Computed values

We ran MACE-MPA-0 (machine-learned potential) on MgHg₃Se₃Te in P3m1 and found that its C44 is 12.79 GPa, its VRH Poisson's ratio is 0.340, its longitudinal wave speed cL in a polycrystal is 2.963 km/s, its polycrystalline transverse sound velocity is 1.460 km/s and its ΘD (elastic) is 154.5 K.

When AgTlGeSe₄ in I4̄ is calculated with PET-OMat-S (machine-learned potential), the C44 is 17.61 GPa, the VRH Poisson's ratio is 0.265, the longitudinal wave speed cL in a polycrystal is 2.777 km/s, the polycrystalline transverse sound velocity is 1.569 km/s and the ΘD (elastic) is 170.9 K.

When CdHgZn2Te4 in P-42m is calculated with PBE0, the C44 is 26.11 GPa, the largest normal-mode wavenumber at the simulation cell's Brillouin-zone center is 168.1 cm^-1, the VRH Poisson's ratio is 0.311, the longitudinal wave speed cL in a polycrystal is 3.358 km/s, the polycrystalline transverse sound velocity is 1.759 km/s and the ΘD (elastic) is 184.6 K.

We ran MACE-MPA-0 (machine-learned potential) on TiVZn₄ in P4/mmm and found that its C44 is 95.62 GPa, its VRH Poisson's ratio is 0.310, its longitudinal wave speed cL in a polycrystal is 4.832 km/s, its polycrystalline transverse sound velocity is 2.538 km/s and its ΘD (elastic) is 347.5 K.

When YZr₂Al in P4/mmm is calculated with SevenNet-l3i5 (machine-learned potential), the C44 is 25.62 GPa, the VRH Poisson's ratio is 0.345, the longitudinal wave speed cL in a polycrystal is 4.421 km/s, the polycrystalline transverse sound velocity is 2.150 km/s and the ΘD (elastic) is 252.9 K.

When Ag₂BC₂ in I4/mmm is calculated with PET-OMat-S (machine-learned potential), the C44 is 7.27 GPa and the VRH Poisson's ratio is 0.387.

We ran SevenNet-l3i5 (machine-learned potential) on Cd₂HgS₂Te in I4̄m2 and found that its C44 is 18.28 GPa, its VRH Poisson's ratio is 0.365, its longitudinal wave speed cL in a polycrystal is 3.271 km/s, its polycrystalline transverse sound velocity is 1.509 km/s and its ΘD (elastic) is 163.6 K.

We ran PET-OMAD-S (machine-learned potential) on ZrMo₂N₃ in P6̄m2 and found that its C44 is 143.5 GPa, its VRH Poisson's ratio is 0.308, its longitudinal wave speed cL in a polycrystal is 7.316 km/s, its polycrystalline transverse sound velocity is 3.853 km/s and its ΘD (elastic) is 588.0 K.

When VRhCo4 in F-43m is calculated with DFT-PBEsol (remark: doubtful), the C44 is 98.76 GPa, the maximum atom-resolved spin moment is 1.497 μ_B, the VRH Poisson's ratio is 0.316, the longitudinal wave speed cL in a polycrystal is 6.146 km/s, the polycrystalline transverse sound velocity is 3.191 km/s and the ΘD (elastic) is 471.7 K.

When BaLa2Hg3 in P4/mmm is calculated with PET-OMAD-S (machine-learned potential), the C44 is 19.71 GPa, the VRH Poisson's ratio is 0.372, the longitudinal wave speed cL in a polycrystal is 2.541 km/s, the polycrystalline transverse sound velocity is 1.147 km/s and the ΘD (elastic) is 123.8 K.

We ran rVV10 on Pt₂Te₃S in P3̄m1 and found that its C44 is 22.88 GPa, its largest normal-mode wavenumber at the simulation cell's Brillouin-zone center is 259.5 cm^-1 and its VRH Poisson's ratio is 0.276.

We ran PET-MAD-S 1.6+D3(BJ) (machine-learned potential) on RbIrS₂ in R3̄m and found that its C44 is 41.55 GPa, its VRH Poisson's ratio is 0.267, its longitudinal wave speed cL in a polycrystal is 4.494 km/s, its polycrystalline transverse sound velocity is 2.535 km/s and its ΘD (elastic) is 305.6 K.